Simulation summary

Nb3 Sc2 Si3 (Amm2, No. 38); DFT-r2SCAN; number of electrons in occupied 3d states per Sc atom 1.9; barycentre of the filled part of the Sc 3d band referenced to the Fermi energy -1.75 eV; number of electrons in occupied 4d states per Nb atom 4.4; barycentre of the filled part of the Nb 4d band referenced to the Fermi energy -2.32 eV; number of electrons in occupied 3p states per Si atom 3.0; barycentre of the filled part of the Si 3p band referenced to the Fermi energy -3.07 eV
C7H3N2O6Rb (C2/c, No. 15); r2SCAN+rVV10; number of electrons in occupied 4p states per Rb atom 6.0; occupied Rb 4p band centre relative to the VBM -8.46 eV; number of electrons in occupied 2p states per C atom 2.5; occupied C 2p band centre relative to the VBM -4.99 eV; number of electrons in occupied 2p states per O atom 4.5; occupied O 2p band centre relative to the VBM -3.14 eV
Mn2 O8 Pb1 Sn1 (Cmmm, No. 65); r2SCAN+U; number of electrons in occupied 5s states per Sn atom 0.6; occupied Sn 5s band centre relative to the VBM -6.89 eV; number of electrons in occupied 5p states per Sn atom 0.8; occupied Sn 5p band centre relative to the VBM -4.32 eV; number of electrons in occupied 2p states per O atom 4.9; occupied O 2p band centre relative to the VBM -2.74 eV
Ir2 Ru1 Te6 (C2/m, No. 12); DFT-r2SCAN; number of electrons in occupied 4d states per Ru atom 7.5; barycentre of the filled part of the Ru 4d band referenced to the Fermi energy -2.36 eV; number of electrons in occupied 5d states per Ir atom 8.0; barycentre of the filled part of the Ir 5d band referenced to the Fermi energy -3.03 eV; number of electrons in occupied 5s states per Te atom 1.8; barycentre of the filled part of the Te 5s band referenced to the Fermi energy -11.96 eV